Na2Pd3P [P4_332, #212] by r2SCAN -> V/N 16.3 Å³/atom
Sr2AlVO6 [Fm-3m] by r2SCAN -> V/N 10.9 Å³/atom
BeSiSb2 [I-42d, #122] by r2SCAN+rVV10 -> V/N 24.3 Å³/atom
KPaO3 [Pm-3m] by r2SCAN+rVV10 -> V/N 16.4 Å³/atom